Simulation summary

At the rev-vdW-DF2 level, CHCHCHCHCHCH adsorbed on Ni(111) shows a shortest interfacial C–Ni bond, adsorbate C to surface Ni of 1.89 Å and a longest carbon-carbon bond length in the adsorbate of 1.45 Å.